## amorphous SiO2 slab bearing 4.1 OH per square nanometer of surface, band of the antisymmetric C-H stretch of CH2 bonded to C and N (the higher in wavenumber of 2 such; one mode per cell) at the reacting site before the step O-H* + (O)2Hf(NEtMe)2* → (O)3Hf(NEtMe)* + HNEtMe (earlier: Hf(NEtMe)4 binds at O-H and loses NEtMe as HNEtMe, then the grafted group loses NEtMe as HNEtMe to another O-H), 1.5 nm² cell
DFT (PBEsol) results
remark: not checked against measurements; one small patch, and a learned potential made the glass
I_IR per cell (E ⊥ surface): 0.7 km/mol

## wurtzite gallium(III) nitride, F(i)–Sn(Ga), charge +1, spin 1/2, about C1 symmetry, nucleus: Ga with 4 N at 1.92 to 1.97 Å, 1.94 Å from the atom with the most spin
hybrid DFT (HSE06) results
remark: the isotropic part lacks core polarization
⁶⁹Ga isotropic hyperfine coupling: -76.5 MHz
dipolar hyperfine coupling T(⁶⁹Ga) (A∥ = A_iso + 2T): -1.95 MHz

## the first intermediate in the aqueous cleavage of the Zr-O bond of ZrF3-OSi(OH)3 (a cluster model of a silicate of Zr) by H3PO4, 3 further explicit waters, etchant at 1 mol/L, a path on which the metal first binds the new group; at this point: with the bond whole and a new group other than water on the metal
B3LYP-D4/C-PCM results
distance between the central Zr and the leaving O: 2.048 angstrom

## bare (110) face of Mo, one impact of a neutral 75 eV Ar atom, incident along the normal, on a line that passes 0.87 Å from Mo at the top and 0.84 Å from Mo 2.1 Å below the top, slab at 0 K, at the moment of the greatest force on the projectile
DFT (r2SCAN) results
remark: not checked against measurements; one trajectory, not a mean
potential energy relative to the slab at rest and the projectile at infinity: 33.66 eV

## amorphous In-Ga-Zn-O (In:Ga:Zn = 1:1:4), In atom (bonded to 5 O; 3.83 Å from the defect) at an O vacancy (charge +2; the missing O was bonded to 1 In and 3 Zn; nearest metals Zn at 1.8 Å, Zn at 2.0 Å, Zn at 2.2 Å, In at 2.4 Å and Ga at 3.5 Å)
HSE06 on r²SCAN geometries results
remark: such values missed their lab check, which had only other elements; a learned potential made the glass
indium-115 quadrupolar coupling C_Q: 279 MHz

## amorphous Ga-Zn-O with Ga:Zn = 5:1, O atom (bonded to 3 Ga; 2.91 Å from the defect) at an O vacancy holding one H (charge -1; as H on metal; the missing O was bonded to 3 Ga; nearest metals Ga at 1.5 Å, Ga at 1.5 Å, Ga at 1.8 Å, Ga at 3.3 Å and Ga at 3.5 Å)
DFT (r2SCAN) results
remark: such values missed their lab check; a learned potential made the glass; metals trap two of the electrons
¹⁷O quadrupolar coupling constant C_Q: 6.53 MHz
EFG tensor asymmetry: 0.45

## third transition state in the aqueous cleavage of the Si-N bond of Si(NH2)F2-N(SiH3)2 (a cluster model of silicon nitride) by two HF, 3 further explicit waters, etchant at 1 mol/L, its parts already together, associative path; at this point: 2 H transfers
ωB97M-V/SMD//B3LYP-D4 results
Si-N WBO (bond to leaving group): 0.52
partial charge on the central Si from IAO population analysis: 1.92 e
leaving N atom charge (IAO): -1.26 e

## F⁻ attack on a Zr(OH)F2-OZr(OH)3 cluster representing ZrO2 with Zr–O bond rupture in aqueous medium, 3 further explicit waters, etchant at 1 mol/L, a path on which the metal first binds the new group
ωB97M-V/C-PCM//B3LYP-D4 results
remark: this method missed its lab check; includes the metal's uptake of water; the metal may hold too few waters; forms with a further bridge, which can be much lower, were left out
Gibbs free energy of the product complex relative to the separated reactants at 25 °C: -149.7 kJ/mol

## Si(SiH3)2(OH)-H + H2O2 + HCl reaction in water oxidizing the Si-H bond (silicon cluster model), 3 further explicit waters, etchant at 1 mol/L, its parts already together, multistep oxidation
r²SCAN-D4/SMD//B3LYP-D4 results
remark: this method missed its lab check
Gibbs free energy of the product complex relative to the separated reactants at 25 °C: -428.5 kJ/mol

## bare rutile GeO2(110), etch step PF3(g) → F (on 1 Ge) + PF2 (on 1 O) (PF3 breaking its P-F bond), 1.07 nm² cell
transition-state theory on HSE06-D3(BJ)//r²SCAN+rVV10 results
remark: not checked against measurements; sensitive to the slab's thickness
base-10 logarithm of the reaction rate in s⁻¹ per unoccupied site, starting from the gaseous reactant at 1 Torr and 250 °C: -0.8
base-10 logarithm of the reaction rate in s⁻¹ per unoccupied site, starting from the gaseous reactant at 1 Torr and 600 °C: 0.0
log₁₀[k(25 °C)/s⁻¹] for reaction from the adsorbed complex: -2.1
log₁₀[k(250 °C)/s⁻¹] for reaction from the adsorbed complex: 4.1
log₁₀[k(600 °C)/s⁻¹] for reaction from the adsorbed complex: 7.4

## the gas-phase dissociative ionization e⁻ + CrCp(CO)(NO) → Cr(CO)(NO)⁺ + Cp + 2 e⁻
r²SCAN-D4//ωB97X-D3(BJ) results
remark: not checked against measurements
thermochemical threshold at 0 K: 11.38 eV

## interstitial O near the Si(001)/Al2O3 interface, 1.9 Å into the Si from interface 2, the lower (001) face of Si against Al2O3, bonded to 2 Si at charge 0, bonded to 2 Si at charge -2
TASK results
remark: one site in one model; includes a wider rearrangement of the stack; its rebonding leaves an atom further out short of a bond; not converged with the cell's size; its depth differs with its charge; the same calculation in HSE06 missed its lab check
0/-2 trap level above the silicon valence band edge: 0.81 eV